Calculated properties

We ran r²SCAN+rVV10 on a vacuum-separated HfO2 (100) slab containing 6 cation planes and constructed from the antipolar orthorhombic structure (space group Pbca) (indexed on a 10.0 × 5.2 × 5.0 Å cell, with 3 H2O taken up on each face per 26 Å² cell) (remark: not checked against measurements) and found that its average charge from Bader analysis for surface H2O not attached to any cation is 0.01 e.